DFT results

## H-transfer step from adsorbed NH₂N to the Pt(111) surface, NH₂N* → NHN* + H*
rev-vdW-DF2 results
N-H distance in the transition state (breaking bond): 1.51 Å
magnitude of the transition state's imaginary frequency (rigid slab): 559 cm-1
net Bader charge on the adsorbate in the transition state: 0.07 e
zero-point correction to the forward barrier: -0.20 eV

## dissociation of adsorbed NH₃ into adsorbed NH₂ and H on O-precovered Ir(111) (9.7 O atoms per nm²), 1.03 nm² cell
rev-vdW-DF2 results
remark: the barrier may be too high, as the path starts above the reactants' lowest state; the layer rearranges into a higher form than its reference, and a lower one may exist; the search may have missed a lower arrangement of the layer
N-H distance in the transition state (breaking bond): 1.82 Å
magnitude of the transition state's imaginary frequency (rigid slab): 282 cm-1
net Bader charge on the adsorbate in the transition state: -0.06 e
zero-point correction to the forward barrier: -0.21 eV

## dissociation of adsorbed N₂H₄ into adsorbed NH₂NH and H on F-precovered Rh(111) (11.9 F atoms per nm²), 1.01 nm² cell
rev-vdW-DF2 results
remark: a lower path, on which other bonds change too, may exist
N-H distance in the transition state (breaking bond): 1.66 Å
magnitude of the transition state's imaginary frequency (rigid slab): 1081 cm-1
net Bader charge on the adsorbate in the transition state: 0.46 e
zero-point correction to the forward barrier: -0.27 eV

## the reaction NH3* → NH2* + H* on Ru(10-15) precovered with 8.9 NH per nm², 1.35 nm² cell
rev-vdW-DF2 results
N-H distance in the transition state (breaking bond): 1.77 Å
magnitude of the transition state's imaginary frequency (rigid slab): 410 cm-1
net Bader charge on the adsorbate in the transition state: -0.34 e
zero-point correction to the forward barrier: -0.27 eV